Calculated properties

amorphous In-Zn mixed oxide with a molar In-to-Zn ratio of 1:3, Zn atom (neighbours O at 1.90, 1.93 and 2.11 Å; H at 1.55 Å; nearest metal Zn at 2.55 Å; 1.55 Å from the defect) at an O vacancy with one H 3.5 Å away (charge -1; as H on metal; the missing O was bonded to 1 In and 3 Zn; the metals nearest to the vacant site are Zn at 1.5 Å, Zn at 2.0 Å, Zn at 2.1 Å, In at 2.1 Å and In at 3.5 Å); r²SCAN (remark: such values missed their lab check; a learned potential made the glass; it may ionize in a larger cell; metals trap two of the electrons, and in HSE06 such forms are almost never as stable as charge +1; the sign means little, as η is near 1); zinc-67 quadrupolar coupling C_Q -27.9 MHz; EFG tensor asymmetry 0.89
gaseous OsOF4, name: tetrafluorooxoosmium; binary-encounter-Bethe (BEB) theory on G0W0 levels//ωB97X-D3(BJ) (remark: not checked against measurements); total electron-impact ionization cross section at 12 eV 0.0406 Å²; total electron-impact ionization cross section at 15 eV 0.212 Å²; total electron-impact ionization cross section at 20 eV 1.64 Å²; total electron-impact ionization cross section at 30 eV 4.89 Å²; total electron-impact ionization cross section at 50 eV 8.37 Å²; total electron-impact ionization cross section at 70 eV 9.83 Å²
uncovered (110) face of tungsten, surface W atom (bonded to 10 W, and to 2 C and Ru of the adsorbate; 0.1 Å below the adsorbate-free surface's top heavy atom; one of 2 alike) beside intact adsorbed tricarbonyl(1,3-cyclohexadiene)ruthenium, coverage 0.88 per nm²; RPBE ΔSCF on r2SCAN+rVV10 geometries (remark: its lab check passed, but had no case like this; partly dissociated, with a bond stretched by over 18%); binding energy of the W 4f7/2 photoemission line (zero at the Fermi level, calibrated using one measured line) 31.20 eV; W 4f7/2 relative binding energy (substrate line set to zero) -0.20 eV
a single Ir adatom on Cu(110) under 3% of biaxial compression; transition-state theory on RPBE with r2SCAN+rVV10's prefactor (remark: not checked against measurements; the adatom is metastable, as it's lower once it enters or rearranges the surface; the adatom is partly embedded, or the surface buckles under it; the prefactor is assumed, and may be tenfold off; only a scale, as the barrier is under 3 kT); adatom-surface atom exchange rate per path at 100 °C 3.8e+11 s⁻¹; adatom-surface atom exchange rate per path at 250 °C 8e+11 s⁻¹; adatom-surface atom exchange rate per path at 400 °C 1.2e+12 s⁻¹
the gas-phase ion-pair formation e⁻ + ScCp2H → ScCpH⁺ + Cp⁻ + e⁻; ωB97M-V//ωB97X-D3(BJ) (remark: not checked against measurements); 0 K thermochemical threshold energy 8.48 eV
bilayer of a-HfO2 on top of a-SiO2, Hf atom (bonded to 7 O at 1.96 to 2.40 Å; bonded to the added O; 0.1 Å into the amorphous SiO2 from the interface) at interstitial O (charge -2; 1.4 Å into the amorphous SiO2 from the interface) in a stack; HSE06 ΔSCF (remark: atoms' shifts narrowly missed their lab check; one small model of the interface; includes a wider rearrangement of the stack; the frozen core made Hf's shifts 21% too large in test molecules); XPS binding-energy shift of Hf 4f from the same atom's defect-free value -0.62 eV
gas-phase reaction WF6 + SiCl(OSiH3)3 → WClF5 + SiF(OSiH3)3, second reactant: a molecular model of a chloride; surface modeled: silica; transition-state theory with Eckart tunneling on ωB97M-V//ωB97X-D3(BJ) (remark: not checked against measurements); log₁₀ reaction probability per collision (100 °C, high-pressure limit) -23.5; log₁₀ reaction probability per collision (200 °C, high-pressure limit) -19.9; log₁₀ reaction probability per collision (300 °C, high-pressure limit) -17.5; log₁₀ reaction probability per collision (400 °C, high-pressure limit) -15.8
TiSi2 in Cmcm, isolated 0.8 nm thick (110) slab, 14 atomic layers, both faces Si-terminated and cut 0.40 Å above the next Si layer; RPBE on rescaled r2SCAN geometries; density of states at the Fermi level 0.616 states/(eV atom)
InGaZnO4 in P2/m, (Li_Zn–Sn_Ga) defect complex, with its cations ordered, net spin 1 μB at charge +1 and 0 μB at charge 0; DD-r2SCAN (remark: from an extrapolated curve; such values missed their lab check); E_rel (q = +1, from the q = 0 geometry) 1.07 eV; Huang–Rhys factor for lattice relaxation after the charge-state change 0 → +1, evaluated in charge state +1 32
amorphous In-Ga-Zn oxide (In:Ga:Zn = 1:4:1), In atom (bonded to 6 O; 3.66 Å from the defect) at an O vacancy (charge +2; the missing O was bonded to 1 In, 2 Ga and 1 Zn; nearest metals In at 2.4 Å, Ga at 2.5 Å, Zn at 2.7 Å, Ga at 2.8 Å and Zn at 3.2 Å); HSE06 on r2SCAN geometries (remark: such values missed their lab check, which had only other elements; a learned potential made the glass; includes a lasting rearrangement of the glass); ¹¹⁵In quadrupolar coupling constant C_Q -82 MHz
reaction AlCl3* + NiCl2* → AlCl4* + NiCl* on the Al-terminated Ni2Al3(10-11) surface; r2SCAN+rVV10//rev-vdW-DF2 (remark: this method puts whole depositions too far uphill); reaction energy with each species adsorbed separately 0.61 eV
reaction Rh(acac)(cod)* + O* → Rh(cyclo[CCH2CH2CHCHCH2CH2CH])(acac)* + OH* on Rh(211), acac: acetylacetonate, cod: 1,5-cyclooctadiene; harmonic transition-state theory on optB88-vdW//rev-vdW-DF2 (remark: the same calculation in rev-vdW-DF2 missed its lab check on barriers); 200 °C forward rate constant per site at unit coverages, log10(k/s⁻¹) 1.1; 300 °C forward rate constant per site at unit coverages, log10(k/s⁻¹) 3.4; 400 °C forward rate constant per site at unit coverages, log10(k/s⁻¹) 4.9
amorphous In-Ga mixed oxide with a molar In-to-Ga ratio of 2:1, nearest metal to an H on metal at an O vacancy holding two H (charge +2); r2SCAN ΔSCF (remark: not checked against measurements; a learned potential made the glass; some sites include a lasting rearrangement of the glass); 1-sigma scatter of the Ga 2p core-electron binding energy shift (ΔCEBE) across 5 sites where the atom concerned is gallium 0.24 eV
V_Ga near the Al2SiO5/GaN(0001) interface, 6.1 Å into the GaN from interface 1, the Ga face, (0001), of GaN against Al2SiO5, at a site bonded to 4 N; HSE (remark: one site in one model; a metastable level; the defect moves or rebonds away from this site; a broken-symmetry spin state; this method missed its lab check; includes rebonding); Franck–Condon (vertical) charge transition level, +2 → +1, above the GaN valence band edge 2.66 eV; relaxation energy after the vertical transition from charge +2 to +1 1.70 eV; 1D configuration coordinate offset ΔQ, charge states +2/+1 11.7 amu^½ Å
ordered Hf0.5Zr0.5O2 in Pc, (Mg_Hf–H_i) defect complex, net spin 1 μB at charge -2 and 0 μB at charge -3; r²SCAN (remark: one charge is never the lowest (negative U); the pair isn't bound at some charges; from an extrapolated curve; such values missed their lab check); E_rel (q = -3, from the q = -2 geometry) 2.79 eV
pair of neighbouring C_S substitutional defects in the same plane of a free-standing 2H-MoS2 monolayer; rev-vdW-DF2 (remark: such values missed their lab check); E_c − ε(-/2-) -0.52 eV